Q: What does CCSD(T)//ωB97X-D3(BJ) give for the AlH(NH₂)⁺ + NH₂ + 2e⁻ channel in electron ionization of gas-phase AlH(NH₂)₂ (remark: not checked against measurements)?
A: The thermochemical threshold energy at 0 K is 11.47 eV.